Simulation summary

1. amorphous In-Ga-Zn oxide (In:Ga:Zn = 3:1:2), Zn atom (bonded to 4 O at 1.94 to 2.00 Å) (the higher in coupling of 2 such), defect-free, quenched sample 2: r2SCAN (remark: such values missed their lab check; a learned potential made the glass) ⁶⁷Zn NQCC (C_Q) 30.2 MHz, η (EFG) 0.22
2. an O vacancy holding one H in amorphous Ga-Zn oxide (Ga:Zn = 2:1), charge 0, with H bonded to Ga at 1.58 Å, and 2.79 Å from the nearest O: r2SCAN (remark: a learned potential made the glass) QB(H) -0.45 e
3. gaseous Ru(cod), name: (1,5-cyclooctadiene)ruthenium: ωB97X-D3(BJ) net atomic charge of ruthenium in the Hirshfeld scheme 0.34 e, Hirshfeld charge on the 1,5-cyclooctadiene ligand -0.34 e
4. aqueous oxidation of the Si-Si bond of SiH-Si under the dimer of a nine-atom cage cut from Si(100) and capped with H (a cluster model of silicon) by H2O2, 3 more waters included explicitly, 1 mol dm⁻³ etchant, oxidation proceeds stepwise: r2SCAN-D4/SMD//B3LYP-D4 (remark: this method missed its lab check) Gibbs free energy of the reactant complex relative to the separated reactants at 25 °C 27.6 kJ/mol, intermediate Gibbs free energy w.r.t. reactants at infinite separation (unbroken bond, 25 °C) 79.0 kJ/mol, ΔG‡ of TS2 measured from the separated reactants at 25 °C (Si–O formation with Si–Si and O–O scission and 2 H transfers) 77.4 kJ/mol, G(product complex) − G(separated reactants) at 25 °C -440.6 kJ/mol
5. dication [Ru(NH3)5(OH)]²⁺ in water, octahedral structure, 2S + 1 = 2: ωB97M-V/SMD//B3LYP-D4 with no outer waters Ru charge in Knizia's intrinsic atomic orbital scheme 1.20 e, average ammine ligand charge (IAO) 0.26 e, intrinsic atomic orbital (IAO) charge of the hydroxo ligand -0.52 e, IAO charge on the most positive H 0.376 e, spin density condensed to the ruthenium atom 0.91
6. NH3 adsorbed on β-Si3N4(0001) with 6.0 Si-H and 6.0 NH per nm², coverage 0.67 per nm², intact: RPBE-D3//r2SCAN+rVV10 (remark: not checked against measurements) energy of adsorption, negative when adsorption is favorable -0.36 eV
7. Ni(111) with adsorbed N2: RPBE//rev-vdW-DF2 (remark: the same calculation in rev-vdW-DF2 missed its lab check) Ead (negative = bound) -0.09 eV, E_f (vs. NH3(g), H2(g)) 1.52 eV
8. α-quartz SiO2(0001) with a geminal silanol density of 9.7 nm⁻², surface O atom (bonded to Si; accepting an H bond from N, accepting an H bond from O; level with the adsorbate-free surface's top heavy atom) beside reacted HNEtMe (turned into C3H10N (with H from the slab, with no bond to the surface)), adsorption density 0.70 nm⁻²: HSE06 ΔSCF on r2SCAN+rVV10 geometries (remark: its lab check passed, but had no case like this; other products may be lower) oxygen 1s ionisation energy referred to the adsorbate-free surface's vacuum level after calibration against a single measured line 536.02 eV, O 1s chemical shift referenced to the substrate's own O 1s line -1.96 eV